DFT results

TiGeSi [Cmcm, no. 63] by PBEsol+DMFT at 600 K with a fixed double counting, paramagnetic → charge gap of the paramagnetic DMFT solution 0.0 eV, m*/m_DFT from DMFT 1.10, electronic specific heat coefficient γ per formula unit from dynamical mean-field theory 2.0 mJ/(mol K²), maximum instantaneous local moment along a single axis (DMFT) 1.64 μ_B, largest long-lived local moment of the paramagnet along a single axis from dynamical mean-field theory 0.10 μ_B
NbVB3 [Cmcm, no. 63] by r2SCAN+DMFT at 600 K with a fixed double counting, paramagnetic → charge gap of the paramagnetic DMFT solution 0.0 eV, m*/m_DFT from DMFT 1.15, electronic specific heat coefficient γ per formula unit from dynamical mean-field theory 4.7 mJ/(mol K²), maximum instantaneous local moment along a single axis (DMFT) 1.76 μ_B, largest long-lived local moment of the paramagnet along a single axis from dynamical mean-field theory 0.09 μ_B
ZrMnSi [Pnma] by PBEsol+DMFT at 600 K with a fixed double counting, paramagnetic → charge gap of the paramagnetic DMFT solution 0.0 eV, maximum instantaneous local moment along a single axis (DMFT) 2.89 μ_B, largest long-lived local moment of the paramagnet along a single axis from dynamical mean-field theory 2.34 μ_B
Fe3Ir13 [Amm2, no. 38] by PBEsol+DMFT at 600 K with a fixed double counting, paramagnetic → charge gap of the paramagnetic DMFT solution 0.0 eV, m*/m_DFT from DMFT 2.08, electronic specific heat coefficient γ per formula unit from dynamical mean-field theory 90.3 mJ/(mol K²), maximum instantaneous local moment along a single axis (DMFT) 2.43 μ_B, DMFT local moment m_loc on long timescales 1.75 μ_B
TiNb2C3 [P-3m1, no. 164], double counting: fixed, bands: r2scan, kelvin: 600 by r2SCAN+DMFT at 600 K with a fixed double counting, paramagnetic → charge gap of the paramagnetic DMFT solution 0.0 eV, m*/m_DFT from DMFT 1.06, electronic specific heat coefficient γ per formula unit from dynamical mean-field theory 4.6 mJ/(mol K²), largest long-lived local moment of the paramagnet along a single axis from dynamical mean-field theory 0.05 μ_B, maximum instantaneous local moment along a single axis (DMFT) 1.63 μ_B
ScTaC2 [I41/amd] by PBEsol+DMFT at 600 K with a fixed double counting, paramagnetic → charge gap of the paramagnetic DMFT solution 0.0 eV, m*/m_DFT from DMFT 1.01, electronic specific heat coefficient γ per formula unit from dynamical mean-field theory 1.4 mJ/(mol K²), maximum instantaneous local moment along a single axis (DMFT) 1.60 μ_B, largest long-lived local moment of the paramagnet along a single axis from dynamical mean-field theory 0.00 μ_B
ZrNbGa [P63/mmc], double counting: fixed, bands: pbesol, kelvin: 600 by PBEsol+DMFT at 600 K with a fixed double counting, paramagnetic → charge gap of the paramagnetic DMFT solution 0.0 eV, m*/m_DFT from DMFT 1.08, electronic specific heat coefficient γ per formula unit from dynamical mean-field theory 3.5 mJ/(mol K²), largest long-lived local moment of the paramagnet along a single axis from dynamical mean-field theory 0.10 μ_B, maximum instantaneous local moment along a single axis (DMFT) 1.70 μ_B
Fe2Co2Ge [R-3m] by PBEsol+DMFT at 600 K with a fixed double counting, paramagnetic → charge gap of the paramagnetic DMFT solution 0.0 eV, maximum instantaneous local moment along a single axis (DMFT) 2.55 μ_B, largest long-lived local moment of the paramagnet along a single axis from dynamical mean-field theory 2.24 μ_B
MnNi5 [Cmmm, no. 65] by r2SCAN+DMFT at 600 K with a fixed double counting, paramagnetic → charge gap of the paramagnetic DMFT solution 0.0 eV, maximum instantaneous local moment along a single axis (DMFT) 3.56 μ_B, largest long-lived local moment of the paramagnet along a single axis from dynamical mean-field theory 3.35 μ_B
Fe3Sn2Ge3 [P-1] by PBEsol+DMFT at 600 K with a fixed double counting, paramagnetic → charge gap of the paramagnetic DMFT solution 0.0 eV, m*/m_DFT from DMFT 3.29, electronic specific heat coefficient γ per formula unit from dynamical mean-field theory 118.4 mJ/(mol K²), maximum instantaneous local moment along a single axis (DMFT) 2.18 μ_B, largest long-lived local moment of the paramagnet along a single axis from dynamical mean-field theory 1.53 μ_B
Ti2CAs [P6_3/mmc, no. 194] by r2SCAN+DMFT at 600 K with a fixed double counting, paramagnetic → charge gap of the paramagnetic DMFT solution 0.0 eV, m*/m_DFT from DMFT 1.11, electronic specific heat coefficient γ per formula unit from dynamical mean-field theory 6.8 mJ/(mol K²), maximum instantaneous local moment along a single axis (DMFT) 1.54 μ_B, largest long-lived local moment of the paramagnet along a single axis from dynamical mean-field theory 0.10 μ_B
ThNb2C2 [C2/c] by r2SCAN+DMFT at 600 K with a fixed double counting, paramagnetic → charge gap of the paramagnetic DMFT solution 0.0 eV, m*/m_DFT from DMFT 1.06, electronic specific heat coefficient γ per formula unit from dynamical mean-field theory 5.3 mJ/(mol K²), DMFT local moment μ_loc (instantaneous) 1.683 μ_B
Nd3CoP2 [Pnma] by PBEsol+DMFT at 600 K with a fixed double counting, paramagnetic (remark: 4f levels left out; 4f moments left out) → charge gap of the paramagnetic DMFT solution 0.0 eV, m*/m_DFT from DMFT 1.11, electronic specific heat coefficient γ per formula unit from dynamical mean-field theory 15.5 mJ/(mol K²), DMFT local moment μ_loc (instantaneous) 1.441 μ_B, DMFT local moment m_loc on long timescales 0.17 μ_B
TiCoP [Pnma] by r2SCAN+DMFT at 600 K with a fixed double counting, paramagnetic → charge gap of the paramagnetic DMFT solution 0.0 eV, m*/m_DFT from DMFT 1.20, electronic specific heat coefficient γ per formula unit from dynamical mean-field theory 1.1 mJ/(mol K²), maximum instantaneous local moment along a single axis (DMFT) 1.59 μ_B, largest long-lived local moment of the paramagnet along a single axis from dynamical mean-field theory 0.00 μ_B
Mn2Fe3Al4 [C2/m], double counting: fixed, bands: r2scan, kelvin: 600 by r2SCAN+DMFT at 600 K with a fixed double counting, paramagnetic → charge gap of the paramagnetic DMFT solution 0.0 eV, largest long-lived local moment of the paramagnet along a single axis from dynamical mean-field theory 1.27 μ_B, maximum instantaneous local moment along a single axis (DMFT) 2.40 μ_B
SrFe2Ge2 [C2/m, no. 12] by r2SCAN+DMFT at 600 K with a fixed double counting, paramagnetic → charge gap of the paramagnetic DMFT solution 0.0 eV, maximum instantaneous local moment along a single axis (DMFT) 2.16 μ_B, largest long-lived local moment of the paramagnet along a single axis from dynamical mean-field theory 1.37 μ_B
CdVO3 [Pnma, no. 62], u: 9.0, double counting: following, bands: pbesol, kelvin: 600 by PBEsol+DMFT at 600 K with U = 9 eV, paramagnetic → charge gap of the paramagnetic DMFT solution 1.0 eV, largest long-lived local moment of the paramagnet along a single axis from dynamical mean-field theory 1.01 μ_B, maximum instantaneous local moment along a single axis (DMFT) 1.57 μ_B
Sr2NiCu [P6_3/mmc, no. 194] by PBEsol+DMFT at 600 K with a fixed double counting, paramagnetic → charge gap of the paramagnetic DMFT solution 0.0 eV, m*/m_DFT from DMFT 1.11, electronic specific heat coefficient γ per formula unit from dynamical mean-field theory 8.8 mJ/(mol K²), maximum instantaneous local moment along a single axis (DMFT) 0.86 μ_B, largest long-lived local moment of the paramagnet along a single axis from dynamical mean-field theory 0.06 μ_B
HfTi3 [P63/mmc], double counting: fixed, bands: r2scan, kelvin: 600 by r2SCAN+DMFT at 600 K with a fixed double counting, paramagnetic → charge gap of the paramagnetic DMFT solution 0.0 eV, m*/m_DFT from DMFT 1.15, electronic specific heat coefficient γ per formula unit from dynamical mean-field theory 9.0 mJ/(mol K²), largest long-lived local moment of the paramagnet along a single axis from dynamical mean-field theory 0.11 μ_B, maximum instantaneous local moment along a single axis (DMFT) 1.62 μ_B
YNi4Cu8 [I4/mmm] by PBEsol+DMFT at 600 K with a fixed double counting, paramagnetic → charge gap of the paramagnetic DMFT solution 0.0 eV, m*/m_DFT from DMFT 1.31, electronic specific heat coefficient γ per formula unit from dynamical mean-field theory 17.3 mJ/(mol K²), maximum instantaneous local moment along a single axis (DMFT) 0.98 μ_B, largest long-lived local moment of the paramagnet along a single axis from dynamical mean-field theory 0.10 μ_B
NiRh3 [I4/mmm] by PBEsol+DMFT at 600 K with a fixed double counting, paramagnetic → charge gap of the paramagnetic DMFT solution 0.0 eV, m*/m_DFT from DMFT 1.40, electronic specific heat coefficient γ per formula unit from dynamical mean-field theory 24.1 mJ/(mol K²), maximum instantaneous local moment along a single axis (DMFT) 1.30 μ_B, largest long-lived local moment of the paramagnet along a single axis from dynamical mean-field theory 0.30 μ_B
Y2OsGa3 [Cm, no. 8], double counting: fixed, bands: r2scan, kelvin: 600 by r2SCAN+DMFT at 600 K with a fixed double counting, paramagnetic → charge gap of the paramagnetic DMFT solution 0.0 eV, m*/m_DFT from DMFT 1.05, electronic specific heat coefficient γ per formula unit from dynamical mean-field theory 8.5 mJ/(mol K²), largest long-lived local moment of the paramagnet along a single axis from dynamical mean-field theory 0.08 μ_B, maximum instantaneous local moment along a single axis (DMFT) 1.54 μ_B
Mo3Mn3B4 [Amm2] by r2SCAN+DMFT at 600 K with a fixed double counting, paramagnetic → charge gap of the paramagnetic DMFT solution 0.0 eV, maximum instantaneous local moment along a single axis (DMFT) 2.33 μ_B, largest long-lived local moment of the paramagnet along a single axis from dynamical mean-field theory 1.45 μ_B
W3Mn3B4 [Amm2, no. 38] by PBEsol+DMFT at 600 K with a fixed double counting, paramagnetic → charge gap of the paramagnetic DMFT solution 0.0 eV, maximum instantaneous local moment along a single axis (DMFT) 2.47 μ_B, largest long-lived local moment of the paramagnet along a single axis from dynamical mean-field theory 1.64 μ_B